DFT results

r²SCAN run on Σ3 (111)[1-10] symmetric tilt grain boundary in fcc Ir, pulled along its normal at 0 K with the lateral lattice held, 12-site bicrystal 2.7 Å across at its narrowest with boundaries 13 Å apart, 450 eV cutoff, strain counted from the clean bicrystal's length finished: distance between the Ir-Ir neighbours that the load stretches most (at 0% strain) = 2.73 Å, distance from the center of the largest void to the nearest nucleus at 0% strain = 1.9 angstrom